Simulation summary

crystal	system	theory	remark	result
Si–Si oxidation by HO2⁻(aq) in silicon modeled as the Si(SiH3)2(OH)-SiH3 cluster	3 further explicit waters, etchant at 1 mol/L, multistep oxidation	r2SCAN-D4/SMD//B3LYP-D4	this method missed its lab check; the change with temperature is unreliable	log10 of the Eyring rate per bond in s⁻¹ (80 °C, 1 mol/L of etchant) 7.2
aqueous cleavage of the Si-N bond of Si(NH2)2F-NHSiH3 (a cluster model of silicon nitride) by HO2⁻ (keeping its O-O bond)	3 further explicit waters, etchant at 1 mol/L, associative path	PBE0-D3(BJ)/SMD//B3LYP-D4	this method missed its lab check; the change with temperature is unreliable; probably overstates the barrier, as another protonated group would leave first; ωB97M-V's Si-N barriers are far below those from measured etch rates	log10 of the Eyring rate per bond in s⁻¹ (80 °C, 1 mol/L of etchant) 5.8
HF-assisted hydrolysis of the Si-F bond of Si(SiH3)3-F (cluster model of halogen-etched Si) in water	3 further explicit waters, etchant at 1 mol/L, associative path	ωB97M-V/C-PCM//B3LYP-D4	this method missed its lab check; the change with temperature is unreliable	log10 of the Eyring rate per bond in s⁻¹ (80 °C, 1 mol/L of etchant) -0.6
aqueous oxidation of the Si-H bond of Si(OSiH3)3-H (a cluster model of silicon's native oxide) by ClO⁻	3 further explicit waters, etchant at 1 mol/L, multistep oxidation	ωB97M-V/C-PCM//B3LYP-D4	this method missed its lab check; the change with temperature is unreliable	log10 of the Eyring rate per bond in s⁻¹ (80 °C, 1 mol/L of etchant) 0.9
breaking of the silicon-silicon bond in Si(SiH3)2(OH)-SiH3 (a molecular model of silicon) by liquid water	3 further explicit waters, in pure water, associative path	DLPNO-CCSD(T)/CBS//B3LYP-D4 plus ωB97M-V/SMD solvation	this method missed its lab check; the change with temperature is unreliable	log10 of the Eyring rate per bond in s⁻¹ (80 °C, in pure water) -6.1; log10 of the Eyring rate per bond in s⁻¹ (160 °C, in pure water) -4.1
Si–H bond scission by OH⁻(aq) in the SiGe model cluster SiH(GeH3)2–H	3 further explicit waters, etchant at 1 mol/L, associative path	DLPNO-CCSD(T)/CBS//B3LYP-D4 plus ωB97M-V/SMD solvation	this method missed its lab check; the change with temperature is unreliable	log10 of the Eyring rate per bond in s⁻¹ (80 °C, 1 mol/L of etchant) -0.6
OH⁻ attack in water that cleaves the Ge–O bond of Ge(OH)3-OSiH3 (a molecular model of SiGe oxide)	3 further explicit waters, etchant at 1 mol/L, associative path	LC-ωPBE-D3(BJ)/SMD//B3LYP-D4	this method missed its lab check; the change with temperature is unreliable	log10 of the Eyring rate per bond in s⁻¹ (80 °C, 1 mol/L of etchant) 6.5
hydrolytic cleavage of Ge–H by liquid water in the GeH(SiH3)(OH)–H cluster representing SiGe	3 further explicit waters, in pure water, direct path with no adduct	PBE0-D3(BJ)/SMD//B3LYP-D4	this method missed its lab check; the change with temperature is unreliable; ωB97M-V's barriers for Ge and SiGe are far above those from measured etch rates	log10 of the Eyring rate per bond in s⁻¹ (80 °C, in pure water) -10.4; log10 of the Eyring rate per bond in s⁻¹ (160 °C, in pure water) -7.6